DFT results

Ca8SnGeP2 (space group I4/mmm)
functional: DFT (LDA)
bulk modulus K: 43 GPa

ordered Si₀.₅Sn₀.₅O₂ (space group Cmmm)
functional: DFT-PBEsol
theoretical Eg: 2.11 eV

GeSn4S5 (space group R-3m)
functional: DFT-r2SCAN
lowest optical phonon frequency at Γ (imaginary shown as negative): -105.9 cm⁻¹

ordered Mg₀.₂₅Cd₀.₂₅Zn₀.₅O (space group Pmm2)
functional: r2SCAN+rVV10
volume: 12.6 Å³/atom

Sc₂Si₂Zn (space group P4/mbm)
functional: DFT-PBEsol
remark: without LO-TO splitting
highest phonon wavenumber at q = 0 (without LO–TO splitting): 455 cm⁻¹

SrSnP2O8 (space group P-3)
functional: DFT-HSE06
bulk modulus K: 50 GPa

AsTe2 (space group C2/m), +3% shear strain between [001] and [010]
functional: PBEsol+D3(BJ)
lowest optical phonon frequency at Γ (imaginary shown as negative): 39.24 cm⁻¹

MgNi (space group P4/mmm)
functional: HISS
remark: without LO-TO splitting
highest phonon wavenumber at q = 0 (without LO–TO splitting): 283 cm⁻¹